Al4Sb3As in P-43m, Cr on Al's site, an ordered alloy; DFT-HSE06; nearest-neighbour Cr–As distance, charge state 0: 2.51 angstrom; Cr off-site displacement, q = 0: 0.20 angstrom; nearest-neighbour Cr–As distance, charge state -1: 2.54 angstrom; Cr off-site displacement, q = -1: 0.17 angstrom